r²SCAN gives Sr2Pd3Zn in P63/mmc an interband contribution to ε2 at 0.5 eV of 46, an interband contribution to ε2 at 0.75 eV of 56, an interband contribution to ε2 at 1 eV of 34, an interband contribution to ε2 at 1.25 eV of 19, an interband contribution to ε2 at 1.5 eV of 18 and an interband contribution to ε2 at 2 eV of 15.
r²SCAN predicts that Mg5Ga2Sn2 in Cmce has an interband contribution to ε2 at 3 eV of 12 and an interband contribution to ε2 at 5 eV of 2.9.
r2SCAN+rVV10 gives La6P5Te in C2/m an interband contribution to ε2 at 3 eV of 7.5 and an interband contribution to ε2 at 5 eV of 7.3.
r²SCAN predicts that YZr4Zn5 in P4/mmm has an interband contribution to ε2 at 0.5 eV of 50, an interband contribution to ε2 at 0.75 eV of 37, an interband contribution to ε2 at 1 eV of 25, an interband contribution to ε2 at 1.25 eV of 23, an interband contribution to ε2 at 1.5 eV of 23 and an interband contribution to ε2 at 2 eV of 24.
r²SCAN gives SrCaLa2Ni in P4/mmm an interband contribution to ε2 at 0.5 eV of 49, an interband contribution to ε2 at 0.75 eV of 44, an interband contribution to ε2 at 1 eV of 30, an interband contribution to ε2 at 1.25 eV of 19, an interband contribution to ε2 at 1.5 eV of 19 and an interband contribution to ε2 at 2 eV of 16.
r²SCAN gives TaNbMo4 in Cmmm an interband contribution to ε2 at 0.5 eV of 44, an interband contribution to ε2 at 0.75 eV of 43, an interband contribution to ε2 at 1 eV of 44, an interband contribution to ε2 at 1.25 eV of 37, an interband contribution to ε2 at 1.5 eV of 31 and an interband contribution to ε2 at 2 eV of 25.
r²SCAN gives LaRhPtAl2 in P4/nmm an interband contribution to ε2 at 3 eV of 10 and an interband contribution to ε2 at 5 eV of 6.4.
r²SCAN predicts that La3Pd4Cu4 in Immm has an interband contribution to ε2 at 3 eV of 14 and an interband contribution to ε2 at 5 eV of 6.5.
r²SCAN gives NiSn4 in Fddd an interband contribution to ε2 at 0.5 eV of 77, an interband contribution to ε2 at 0.75 eV of 54, an interband contribution to ε2 at 1 eV of 42, an interband contribution to ε2 at 1.25 eV of 39, an interband contribution to ε2 at 1.5 eV of 43 and an interband contribution to ε2 at 2 eV of 34.
r²SCAN gives La3Ni4Si2 in C2/m an interband contribution to ε2 at 0.5 eV of 67, an interband contribution to ε2 at 0.75 eV of 46, an interband contribution to ε2 at 1 eV of 36, an interband contribution to ε2 at 1.25 eV of 27, an interband contribution to ε2 at 1.5 eV of 21 and an interband contribution to ε2 at 2 eV of 17.
r²SCAN predicts that La2TaPt4Ge3 in P-4m2 has an interband contribution to ε2 at 3 eV of 16 and an interband contribution to ε2 at 5 eV of 9.3.
r²SCAN predicts that CaCu4Al6 in P-6m2 has an interband contribution to ε2 at 0.5 eV of 108, an interband contribution to ε2 at 0.75 eV of 75, an interband contribution to ε2 at 1 eV of 48, an interband contribution to ε2 at 1.25 eV of 34, an interband contribution to ε2 at 1.5 eV of 34 and an interband contribution to ε2 at 2 eV of 28.
r²SCAN gives YZrNi2 in Amm2 an interband contribution to ε2 at 0.5 eV of 68, an interband contribution to ε2 at 0.75 eV of 45, an interband contribution to ε2 at 1 eV of 29, an interband contribution to ε2 at 1.25 eV of 26, an interband contribution to ε2 at 1.5 eV of 27 and an interband contribution to ε2 at 2 eV of 20.
r²SCAN gives PdGa3 in Pnma an interband contribution to ε2 at 3 eV of 15 and an interband contribution to ε2 at 5 eV of 6.8.
r2SCAN+rVV10 gives NbS4I in C2/c an interband contribution to ε2 at 3 eV of 3.9 and an interband contribution to ε2 at 5 eV of 9.8.
r²SCAN predicts that TiNiCu in Pnma has an interband contribution to ε2 at 0.5 eV of 21, an interband contribution to ε2 at 0.75 eV of 20, an interband contribution to ε2 at 1 eV of 16, an interband contribution to ε2 at 1.25 eV of 17, an interband contribution to ε2 at 1.5 eV of 22 and an interband contribution to ε2 at 2 eV of 21.
r²SCAN gives Ca2In17 in R-3m an interband contribution to ε2 at 3 eV of 8.2 and an interband contribution to ε2 at 5 eV of 2.2.
r²SCAN predicts that Pt5ZnAl2 in Cmmm has an interband contribution to ε2 at 0.5 eV of 18, an interband contribution to ε2 at 0.75 eV of 22, an interband contribution to ε2 at 1 eV of 38, an interband contribution to ε2 at 1.25 eV of 41, an interband contribution to ε2 at 1.5 eV of 38 and an interband contribution to ε2 at 2 eV of 25.
r²SCAN gives CaCu5In7 in Imm2 an interband contribution to ε2 at 0.5 eV of 88, an interband contribution to ε2 at 0.75 eV of 66, an interband contribution to ε2 at 1 eV of 56, an interband contribution to ε2 at 1.25 eV of 53, an interband contribution to ε2 at 1.5 eV of 49 and an interband contribution to ε2 at 2 eV of 28.
r²SCAN gives Ta3V2B6 in Cmmm an interband contribution to ε2 at 0.5 eV of 71, an interband contribution to ε2 at 0.75 eV of 45, an interband contribution to ε2 at 1 eV of 30, an interband contribution to ε2 at 1.25 eV of 28, an interband contribution to ε2 at 1.5 eV of 24 and an interband contribution to ε2 at 2 eV of 20.
r²SCAN predicts that B2 TiNi in Pm-3m has an interband contribution to ε2 at 3 eV of 25 and an interband contribution to ε2 at 5 eV of 9.0.
r2SCAN+U gives Bi2Co2O7 in Fd-3m an interband contribution to ε2 at 3 eV of 5.0 and an interband contribution to ε2 at 5 eV of 6.3.
r²SCAN gives V2Rh5Pt5 in C2/m an interband contribution to ε2 at 0.5 eV of 158, an interband contribution to ε2 at 0.75 eV of 108, an interband contribution to ε2 at 1 eV of 98, an interband contribution to ε2 at 1.25 eV of 83, an interband contribution to ε2 at 1.5 eV of 71 and an interband contribution to ε2 at 2 eV of 43.
r²SCAN predicts that YAgAl in Pnma has an interband contribution to ε2 at 3 eV of 8.1 and an interband contribution to ε2 at 5 eV of 7.2.